Calculated properties

Calculations on initially unpassivated niobium (110) surface with iodine adsorbed to an areal density of 3.3 atoms/nm² (0.92 nm² cell) with rev-vdW-DF2//r2SCAN+rVV10 (remark: r2SCAN+rVV10 missed its lab check on level shifts) yield a surface work function of 4.11 eV and a work function change relative to the unmodified surface of -0.61 eV.
Calculations on a self-supporting film (orientation (111), thickness 1.24 nm) of TiSi₂ [Fddd] (with a the shortest axis and c the longest, 20 atomic layers, both faces Si-terminated and cut 0.28 Å above the next Si layer, with 4.4 N atoms/nm² adsorbed in an ordered layer on the top face) with r2SCAN (remark: this method missed its lab check on elements' work functions) yield a mean work function φ (upper and lower surfaces) of 4.90 eV.
With rev-vdW-DF2, we obtain for NO* on Si/Ti-terminated Ti₅Si₃(0001) (1.44 nm² cell) a surface work function at 2.1 adsorbates/nm² of 4.76 eV, an average Bader charge per adsorbate at a coverage of 2.1 nm⁻² of -1.45 e, a surface work function at 2.8 adsorbates/nm² of 5.17 eV, a surface work function at 3.5 adsorbates/nm² of 5.41 eV and an average Bader charge per adsorbate at a coverage of 3.5 nm⁻² of -1.55 e.
With PBEsol on rescaled r2SCAN geometries, we obtain for a freestanding nanowire (growth direction [100], diameter 1.58 nm) of Al₃Ti [I4/mmm] (D022 structure, 48 atoms per repeat, as Al36Ti12) (remark: this method missed its lab check on elements' work functions) a Φ of 4.08 eV.
With rev-vdW-DF2, we obtain for an adlayer of CN on Al/Ru-terminated RuAl(110) (1.01 nm² cell) (remark: at best metastable in rev-vdW-DF2; a forced packing, past saturation) a surface work function at 13.8 adsorbates/nm² of 8.75 eV and an average Bader charge per adsorbate at a coverage of 13.8 nm⁻² of -0.58 e.
With rev-vdW-DF2, we obtain for NH₃(ads) on Rh(100) (1.16 nm² cell) (remark: at best metastable in rev-vdW-DF2; a forced packing, past saturation) a surface work function at 8.6 adsorbates/nm² of 2.32 eV and an average Bader charge per adsorbate at a coverage of 8.6 nm⁻² of -0.02 e.
Calculations on initially bare HfN(100), after adsorbing 29.4 F per nm² (0.81 nm² cell) with RPBE//r2SCAN+rVV10 (remark: a rebuilt layer, which a real surface needn't reach; the slab may be too thin) yield a surface work function of 6.62 eV and a work function change relative to the unmodified surface of 4.41 eV.
Calculations on an adlayer of HfCp on Si-terminated HfSi(210) (axes b < c < a) (2.14 nm² cell) with rev-vdW-DF2 (remark: at best metastable in rev-vdW-DF2; a forced packing, past saturation) yield a surface work function at 5.6 adsorbates/nm² of 2.99 eV and an average Bader charge per adsorbate at a coverage of 5.6 nm⁻² of 0.16 e.
Calculations on a self-supporting film (orientation (112), thickness 1.09 nm) of NbP [I4₁md] (10 atomic layers, unlike faces with the top one Nb-terminated, with 3.4 F atoms/nm² adsorbed in an ordered layer on the top face) with PBEsol on rescaled r2SCAN geometries (remark: this method missed its lab check on elements' work functions) yield a mean work function φ (upper and lower surfaces) of 4.48 eV.
Calculations on initially unpassivated iridium (111) surface with hydrogen adsorbed to an areal density of 11.8 atoms/nm² (0.76 nm² cell) with RPBE//r2SCAN+rVV10 (remark: r2SCAN+rVV10 missed its lab check on level shifts) yield a surface work function of 5.29 eV and a work function change relative to the unmodified surface of -0.07 eV.
Calculations on a free-standing 0.42 nm thick (110) film of Al3Zr [I4/mmm] (D023 structure, 3 atomic layers, both faces Al-terminated) with RPBE on rescaled r2SCAN geometries (remark: this method missed its lab check on elements' work functions; partly reconstructed from the ideal cut) yield a Φ of 4.22 eV.
With PBEsol on rescaled r2SCAN geometries, we obtain for a self-supporting film (orientation (110), thickness 0.85 nm) of OsAl [Pm3̄m] (4 atomic layers) (remark: this method missed its lab check on elements' work functions) a Φ of 4.95 eV.